Simulation summary

ordered AlAs₀.₇₅P₀.₂₅ (P4̄3m, No. 215)
functional: GGA-PBE
D_calc: 3.304 g/cm3
mean nearest-neighbour (NN) spacing: 2.435 Å
lattice parameter along the a axis: 5.675 Å
average of the 4 shortest interatomic distances from the Al site: 2.458 Å

K₃NbO₉Ta₂ (P4/mmm, No. 123), biaxial ε∥ = -1%, (110) plane
functional: MACE-MPA-0 (machine-learned potential)
volume per atom: 13 Å³ per atom

Pt5Ni3Si8 (Pm), at 4.5 GPa
functional: GGA-PBEsol
volume per atom: 13 Å³ per atom

SrGa2As2 (P21/c), -2% biaxial strain in the (001) plane
functional: GGA-PBEsol
remark: doubtful: the k-points may have missed a band edge, or a crossing of bands
calculated band-gap energy: 0.9 eV

orthorhombic perovskite O₃RuSr, -1% [001] uniaxial strain
functional: SevenNet-l3i5 (machine-learned potential)
E_strained − E_unstrained: 0.509 meV atom⁻¹
uniaxial tensile stress (negative in compression): -1.288 GPa

Li7VAs4 (C2/c)
functional: PET-MAD-S 1.6 (machine-learned potential)
volume per atom: 18 Å³ per atom

C₂V (P6/mmm, No. 191), constrained to the VB₂ lattice
functional: r²SCAN
electronic DOS in a window of about ±0.2 eV centered on the Fermi energy: 0.736 states/eV per atom
electron spin polarization in an energy window around EF: 46.98 %
largest local magnetic moment (spin contribution): 0.967 μB

HfLi₈O₆ (R3̄, No. 148), biaxial ε∥ = +1%, (0001) plane
functional: GGA-PBEsol
calculated band-gap energy: 5.3 eV

ordered K₁.₅Li₁.₅P₀.₅As₀.₅ (R3m, No. 160), ε_biax = +1.6% in the (0001) plane, all other strains zero
functional: PET-MAD-S 1.6 (machine-learned potential)
E_strained − E_unstrained: 1.859 meV atom⁻¹
average of the two in-plane principal stresses (tension taken as positive): 0.653 GPa

LaNi₂SiSn (I4mm, No. 107)
functional: GGA-PBEsol
calculated band-gap energy: 0.0 eV

ordered SnS₀.₅Se₀.₅, two-dimensional structure
functional: GGA-PBEsol
lowest zone-center optical phonon frequency (negative if imaginary): 43.07 cm⁻¹

W2S3Se (P-6m2)
functional: optB88-vdW
calculated lowest direct bandgap: 1.287 eV